Calculated properties

Calculations on gaseous Pt(CO)4 (name: tetracarbonylplatinum) with binary-encounter-Bethe (BEB) theory on G0W0 levels//ωB97X-D3(BJ) (remark: not checked against measurements) yield a total electron-impact ionization cross section at 10 eV of 0.299 Å², a total electron-impact ionization cross section at 12 eV of 1.10 Å², a total electron-impact ionization cross section at 15 eV of 2.45 Å², a total electron-impact ionization cross section at 20 eV of 5.52 Å², a total electron-impact ionization cross section at 30 eV of 11.2 Å² and a total electron-impact ionization cross section at 50 eV of 16.3 Å².